Crystal & System & Method & Remark & Log10 of the forward rate constant in s⁻¹ (200 °C) & Log10 of the forward rate constant in s⁻¹ (300 °C) & Log10 of the forward rate constant in s⁻¹ (400 °C) & Log10 of the backward rate constant in s⁻¹ (300 °C, per site at unit coverages) \\
\hline
surface step Ir(cyclo[C(CHCH3)CHCHCHCH])* → Ir* + cyclo[C(CHCH3)CHCHCHCH]* on N-precovered Ir(111) (3.9 N nm⁻²) & 1.03 nm² cell & harmonic transition-state theory on rev-vdW-DF2 & this method missed its lab check on clean surfaces' barriers; DFT didn't follow the whole path & -12.2 & -7.9 & -4.8 & -4.0 \\